First-principles data

Crystal & Space group & Theory & Remark & Formation energy [eV per atom] \\
\hline
BeSnPSb & Cc & DFT-HSE06 & - & -0.14 \\
yttrium platinum borocarbide & I4/mmm & DFT-PBEsol & - & -0.65 \\
MgY2HfO6 & R-3 & SevenNet-l3i5 (machine-learned potential) & - & -3.30 \\
Rb2Ag2HfSe4 & C222 & DFT-HSE06 & - & -1.12 \\
SnHg2Zn3Se6 & C2 & DFT-r2SCAN & - & -0.37 \\
Ca2Sr2SiGe & P-4m2 & vdW-DF-C09 & - & -0.55 \\
SrRu2Ga2 & I4/mmm & TM & - & -0.16 \\
Sr2RhFeSi2 & P-4m2 & DFT-PBEsol & - & -0.58 \\
Ta2GaC & R-3m & RPA@r²SCAN & - & -0.50 \\
Fe2CoNi3 & P2/m & DFT-r2SCAN & - & -0.09 \\
BaPbSc4O8 & Pm & LAK & doubtful: it includes the strain energy of another functional's geometry & -3.23 \\
CsZn4N2As & P4/mmm & PET-OMat-S (machine-learned potential) & - & 0.05 \\
FeIr4Cd3 & P4/mmm & DFT-HSE06 & - & 0.14 \\
Cu3Ag2Sn & Amm2 & DFT-r2SCAN & - & 0.09 \\
Sc3Cu & Cmcm & DFT-r2SCAN & - & -0.12 \\
InGa3AsSb3 & Pmm2 & PET-MAD-S 1.6 (machine-learned potential) & - & -0.25 \\